Crystal	Space group	Case	Functional	Volume [Å³ per atom]
rhombohedral Cu2 Pd3	R-3m	-	r2SCAN	13.7
Ta2Mo3W3	Pmmn	2 + 2 superlattice	EAM (force field)	16.2